Simulation summary

* gas-phase ligand exchange WH2Cp2 + AlI3 → WHCp2I + AlHI2: ωB97X-D3(BJ) distance between the newly bonded W and I atoms in the first product 2.77 Å, Mayer bond index for the W-I bond formed in the first product 0.82, q_Hirshfeld(W) in product 1 0.23 e, Al-H bond length in the second product (bond formed by the reaction) 1.57 Å, Mayer bond order of the new Al-H bond in the second product 0.96, Hirshfeld charge on Al in the second product 0.41 e